DFT results

AgTeO3 (P21/m) was studied in DD-r2SCANH with spin-orbit coupling, where its calculated E_gap equals 3.31 eV.
The (101) surface of La3ZnO (Imma) was studied in DFT-r2SCAN, where its γ_surf equals 0.88 J m⁻².
Hg3GeO4 (P1) was studied in HSE06, on the structure from r2SCAN, where its high-frequency dielectric constant (HSE06) equals 4.47.
Fe3CrV4O16 (P2/m) was studied in r2SCAN+U, where its magnetization M equals 0.08 Bohr magnetons per atom.
Al2Si2O7 (C2/c) was studied in Boltzmann equation in r2SCAN, where its wave-like tunneling fraction of the lattice thermal conductivity at room temperature from the Boltzmann transport equation with r2SCAN equals 2.00 %, its κph anisotropy ratio (max/min, 300 K, r2SCAN-BTE) equals 1.20, its 300 K lattice thermal conductivity (LTC) in the lowest-κ direction from r2SCAN Boltzmann transport calculations equals 20.09 W/mK, its average frequency-normalised phonon broadening at room temperature at the r2SCAN level equals 0.7 % and its Tr(κL)/3 at room temperature from DFT (r2SCAN) and the Boltzmann transport equation equals 21.81 W/mK.
Within Boltzmann equation in r2SCAN, with Be's mass set to 8.1, ZnBe3Se4 (R3m) (temperature: 300, mass of: Be, mass: 8.1) is found to have a Tr(κph)/3 at room temperature from the phonon Boltzmann equation at the r2SCAN level, with one atomic species assigned a different mass of 27.20 W/mK, a phonon thermal conductivity κph in the highest-κ direction at room temperature, from the Boltzmann equation with r2SCAN and a modified mass for one element of 31.68 W/mK, a r2SCAN BTE phonon thermal conductivity κph in the direction of poorest heat conduction at room temperature, with one element assigned a different mass of 18.25 W/mK, a ratio of maximum to minimum directional lattice thermal conductivity at room temperature from the Boltzmann transport equation with r2SCAN and an altered atomic mass for one element of 1.74, a r2SCAN BTE isotope-pure κph at room temperature, averaged over directions, with one element assigned a different mass of 31.94 W/mK and an average phonon linewidth-to-frequency ratio at room temperature from the r2SCAN Boltzmann transport equation with the mass of one element modified of 0.50 %.
Within DFT-r2SCAN, TiTa2C (Cmmm) is found to have a calculated E_gap of 0.00 eV.
GdIr (Cmcm) was studied in DFT-r2SCAN, where its ΔHf equals -0.74 eV/atom.